Computed values

LaAg$_{4}$Zn$_{2}$ (I4/mmm) by r²SCAN -> interband ε2 (0.5 eV) 65, interband ε2 (0.75 eV) 41, interband ε2 (1 eV) 34, interband ε2 (1.25 eV) 28, interband ε2 (1.5 eV) 26, interband ε2 (2 eV) 22
Ti5Ru6As (Immm) by r²SCAN -> interband ε2 (0.5 eV) 24, interband ε2 (0.75 eV) 15, interband ε2 (1 eV) 16, interband ε2 (1.25 eV) 20, interband ε2 (1.5 eV) 37, interband ε2 (2 eV) 33
Sc$_{5}$CoIn$_{4}$ (P4/mmm) by r²SCAN -> interband ε2 (3 eV) 15, interband ε2 (5 eV) 9.9
Sr$_{2}$Ni$_{4}$ZnSb$_{3}$ (P$\bar{4}$m2) by r²SCAN -> interband ε2 (3 eV) 5.8, interband ε2 (5 eV) 6.7
ordered NbSe$_{0.5}$S$_{1.5}$ (R$\bar{3}$m) by r²SCAN+rVV10 -> interband ε2 (3 eV) 3.0, interband ε2 (5 eV) 11
Ca$_{3}$Mg$_{4}$ (P6$_{3}$/m) by r²SCAN -> interband ε2 (3 eV) 3.1, interband ε2 (5 eV) 2.7
tetragonal InZrSc$_2$O (P4/mmm) by r²SCAN -> interband ε2 (0.5 eV) 36, interband ε2 (0.75 eV) 25, interband ε2 (1 eV) 22, interband ε2 (1.25 eV) 19, interband ε2 (1.5 eV) 19, interband ε2 (2 eV) 22
Sc$_{5}$As$_{4}$Te (Immm) by r²SCAN -> interband ε2 (3 eV) 12, interband ε2 (5 eV) 8.3
V$_{8}$W$_{3}$Al (R3m) by r²SCAN -> interband ε2 (3 eV) 23, interband ε2 (5 eV) 16
IrPt$_{2}$ (I4/mmm) by r²SCAN -> interband ε2 (3 eV) 13, interband ε2 (5 eV) 4.7
SrRu4B4 (P42/n) by r²SCAN -> interband ε2 (3 eV) 19, interband ε2 (5 eV) 9.2
Y$_{8}$NSe$_{3}$S$_{3}$ (R$\bar{3}$m) by r²SCAN -> interband ε2 (0.5 eV) 51, interband ε2 (0.75 eV) 50, interband ε2 (1 eV) 30, interband ε2 (1.25 eV) 23, interband ε2 (1.5 eV) 18, interband ε2 (2 eV) 9.3
BaMgSn$_{3}$ (I4mm) by r²SCAN -> interband ε2 (0.5 eV) 25, interband ε2 (0.75 eV) 25, interband ε2 (1 eV) 14, interband ε2 (1.25 eV) 12, interband ε2 (1.5 eV) 17, interband ε2 (2 eV) 17
Sc2MgPt4Ga (R-3m) by r²SCAN -> interband ε2 (0.5 eV) 104, interband ε2 (0.75 eV) 81, interband ε2 (1 eV) 31, interband ε2 (1.25 eV) 12, interband ε2 (1.5 eV) 8.3, interband ε2 (2 eV) 4.5
PtAgAu$_{2}$ (P4/mmm) by r²SCAN -> interband ε2 (3 eV) 13, interband ε2 (5 eV) 4.9
Ti$_{8}$C$_{3}$N$_{2}$ (C2/m) by r²SCAN -> interband ε2 (0.5 eV) 47, interband ε2 (0.75 eV) 37, interband ε2 (1 eV) 30, interband ε2 (1.25 eV) 25, interband ε2 (1.5 eV) 24, interband ε2 (2 eV) 20
TaRhIr$_{2}$ (P4/mmm) by r²SCAN -> interband ε2 (0.5 eV) 7.4, interband ε2 (0.75 eV) 17, interband ε2 (1 eV) 33, interband ε2 (1.25 eV) 38, interband ε2 (1.5 eV) 24, interband ε2 (2 eV) 29
ScZrSi (P4/nmm) by r²SCAN -> interband ε2 (3 eV) 12, interband ε2 (5 eV) 7.7
Y$_{3}$Zr$_{3}$NbN$_{8}$ (R$\bar{3}$m) by r²SCAN -> interband ε2 (3 eV) 8.6, interband ε2 (5 eV) 4.4
Sr$_{5}$Pb$_{3}$ (I4/mcm) by r²SCAN -> interband ε2 (3 eV) 9.3, interband ε2 (5 eV) 4.4
La2AgAl (P4/mmm) by r²SCAN -> interband ε2 (0.5 eV) 33, interband ε2 (0.75 eV) 34, interband ε2 (1 eV) 33, interband ε2 (1.25 eV) 37, interband ε2 (1.5 eV) 32, interband ε2 (2 eV) 22
MgIn4SnSe8 (R3m) by r²SCAN+rVV10 -> interband ε2 (3 eV) 4.8, interband ε2 (5 eV) 11
Sc$_{2}$NiZnC (P4/mmm) by r²SCAN -> interband ε2 (0.5 eV) 59, interband ε2 (0.75 eV) 26, interband ε2 (1 eV) 14, interband ε2 (1.25 eV) 11, interband ε2 (1.5 eV) 11, interband ε2 (2 eV) 15
CaCu$_{4}$Ge$_{2}$ (R$\bar{3}$m) by r²SCAN -> interband ε2 (3 eV) 7.3, interband ε2 (5 eV) 7.3